First-principles data

DD-PBE0 on HSE06 geometries predicts that Zn on Al's site next to a vacancy of Al in wurtzite AlN (space group P63mc) (charge -1, spin 3/2, about Cs symmetry, nucleus: N with 3 Al at 1.86 to 1.89 Å, 3.49 Å from the atom with the most spin, mean of 2 alike) has a ¹⁴N isotropic hyperfine coupling constant of 9.78 MHz, a dipolar hyperfine coupling T of ¹⁴N (A∥ = A_iso + 2T) of 11.6 MHz, an e²Qq/h (¹⁴N) of 5.09 MHz and an integrated spin magnetization in the atom's Voronoi volume of 0.761 electrons.
ωB97M-V/C-PCM//B3LYP-D4 gives the aqueous cleavage of the Si-Si bond of SiH(SiH3)2-SiH3 (a cluster model of silicon) by OH⁻ (6 further explicit waters, etchant at 1 mol/L, associative path) (remark: this method missed its lab check) a relative Gibbs energy of the pre-reactive complex (25 °C, separated reactants as zero) of 35.1 kJ mol⁻¹, a ΔG‡(TS1) vs. separated reactants (Si–O formation, 25 °C) of 48.1 kJ mol⁻¹, a relative free energy ΔG of the adduct IM1 at 25 °C (separated reactants taken as zero) of 29.9 kJ mol⁻¹, a Gibbs free energy of TS2 (Si–Si bond cleavage) relative to the separated reactants at 25 °C of 63.0 kJ mol⁻¹, a G(INT2) − G(separated reactants) at 25 °C (bond broken, new group on the center) of 45.3 kJ mol⁻¹ and a Gibbs free energy of TS3 (H transfer) relative to the separated reactants at 25 °C of 46.4 kJ mol⁻¹.